Computed values

HSE06 predicts that interstitial C near the interface of nitrided SiO2 on the polar faces of 4H-SiC (5.5 Å into the amorphous SiO2 from interface 1, the Si face, (0001), of 4H-SiC against nitrided SiO2, bonded to 1 O + 1 Si at charge +2, bonded to 1 O + 2 Si at charge -1) (remark: one site in one model; shallow levels aren't counted; includes a wider rearrangement of the stack) has a q(E$_F$ = E$_{VBM}$), 4H-SiC of 2 e and a stable charge state at the CBM of 4H-SiC of 0.00 e.